| compound | symmetry | case | functional | remark | work function φ [eV] |
|---|---|---|---|---|---|
| (100)-oriented BaZn₂AsSb surface | P4/nmm | 7.3 Å thin film | mBEEF | - | 3.75 |
| (110)-oriented IrNiSi surface | F-43m | 7.7 Å thin film | DFT (r2SCAN) | - | 5.05 |
| Sc3Hf2NbN6 | C2/m | (010) surface, 14.1 Å film | DFT (LDA) | - | 2.57 |
| Pd8InSn2 | Immm | (001) surface, 18.2 Å film | DFT (r2SCAN) | - | 4.74 |
| GaAl2C | P63/mmc | (10-10) surface, 13.2 Å film | DFT (LDA) | - | 4.12 |
| (110)-oriented SrAu₃Sn₂ surface | C2/m | 9.2 Å thin film | vdW-DF3-opt1 | - | 3.74 |
| (10-10)-oriented PdRuF₆ surface | R-3 | 7.2 Å thin film | DFT (PBEsol) | - | 6.09 |
| (010)-oriented ordered Zr₀.₅Ti₀.₅N surface | C2/m | 4.7 Å thin film | optB88-vdW | - | 3.46 |
| TiRu | - | (110) thin film, thickness ≈ 9 Å | WC | - | 4.61 |
| (100)-oriented Ir₄Rh₅ surface | I4/mmm | 8.1 Å thin film | DFT (PBEsol) | - | 4.80 |
| (101)-oriented HfTaAg surface | P4/nmm | 12.8 Å thin film | DFT (LDA) | - | 4.29 |
| (100)-oriented Pt₆Ag₅ surface | C2/m | 14.7 Å thin film | DFT (r2SCAN) | - | 5.26 |
| (001)-oriented YZr₂Ga surface | Cmcm | 8.3 Å thin film | DFT (r2SCAN) | - | 3.35 |
| (11-20)-oriented Ta₃TiC₄ surface | R-3m | 6.2 Å thin film | HISS | - | 4.23 |
| Fe3Co4 | - | (001) film, about 10 Å thick ({100} on the underlying cubic axes), with Ni for the outermost Co | DFT (PBEsol) | - | 4.74 |
| CaAuZn₂ | - | (010) thin film, roughly 10 angstroms thick, using the ordered phase's crystallographic axes, outermost calcium atoms replaced by magnesium | hybrid DFT (HSE06) | - | 3.71 |
| (100)-oriented Sr₈Ag surface | I4/mmm | 13.7 Å thin film | DFT (r2SCAN) | - | 2.57 |
| (100)-oriented MgCoGe surface | P4/nmm | 5.8 Å thin film | hybrid DFT (HSE06) | - | 4.16 |
| Ba3Ga4Si2 | C2/m | (110) surface, 8.1 Å film | DFT (r2SCAN) | - | 3.21 |
| Zr2TiNi | P4mm | (110) surface, 8.7 Å film | DFT (r2SCAN) | - | 3.64 |
| (11-20)-oriented La₂PdAgGe₂ surface | P-6m2 | 8.8 Å thin film | HISS | - | 4.03 |
| (110)-oriented Pt₄PdCu₄ surface | I4/mmm | 11.3 Å thin film | TM | - | 5.13 |
| (11-20)-oriented ordered V₂Ge₀.₅Si₀.₅N surface | P-6m2 | 5.9 Å thin film | HSE12s | - | 4.21 |
| (010)-oriented Ta₅W surface | Cmmm | 13.8 Å thin film | DFT (r2SCAN) | - | 4.86 |
| Cu2Sb2S5 | - | Cd substituting for Sb in a sheet, 1 in 8 | N12 | doubtful | 5.77 |
| (010)-oriented PtPdSi surface | Amm2 | 14.9 Å thin film | DFT (PBEsol) | doubtful: the cells may differ in a second way, such as a distortion that only some of them made, so their differences needn't come from the stated change | 4.82 |
| Ba₃AuAg₃ | - | (100) thin film, roughly 11 angstroms thick, using the ordered phase's crystallographic axes, outermost silver atoms replaced by copper | HISS+SOC | - | 2.46 |
| Rh3Sn4 | C2/m | (100) surface, 12.5 Å film | r2SCAN+rVV10 | - | 4.35 |
| (110)-oriented TaCo₄Al₅ surface | P4/mmm | 8.0 Å thin film | vdW-DF-cx | - | 4.79 |
| (110)-oriented YScGe₂ surface | Pmc2₁ | 9.4 Å thin film | r2SCAN+SOC | - | 3.00 |
| TiMoAl₄ | - | (001) thin film, t_film ≈ 12 Å, surface ∥ parent {001}_tet, Cu replacing the outermost Ti | DFT (r2SCAN) | - | 4.62 |
| Rh₂Ni₃ | - | (0001) thin film, ≈10-Å-thick layer, film plane {111} in the underlying cubic frame | PBEsol+SOC | - | 5.04 |